Calculated properties

amorphous InGaZnO4, Ga atom (with a share of the trapped electrons; neighbours O at 1.82, 1.87 and 1.94 Å; nearest metal In at 2.57 Å; 2.69 Å from the defect) at an O vacancy holding one H (charge -1; as H on metal; the missing O was bonded to 1 In, 1 Ga and 2 Zn; nearest metals Zn at 1.9 Å, Zn at 2.1 Å, In at 2.7 Å, Ga at 2.7 Å and Zn at 3.1 Å)
functional: r2SCAN ΔSCF
remark: not checked against measurements; a learned potential made the glass; metals trap two of the electrons, and in HSE06 such forms are almost never as stable as charge +1; without the cell's charged background, about 0.2 eV higher per unit of positive charge
Ga 2p BE shift vs. mean Ga BE of the defect-free film: -0.67 eV